First-principles data

[GGA-PBE] rhombohedral SnMgAs2 [R3m], +3% uniaxial strain along [0001]: E_strain = 4.834 meV/atom, σ_uniaxial (tensile > 0) = 1.793 GPa
[rVV10] triclinic Sn4Ge4Te9S3 [P1], -4.5% uniaxial strain along [100], other dimensions held: E_strain = 10.86 meV/atom, σ_uniaxial (tensile > 0) = -2.565 GPa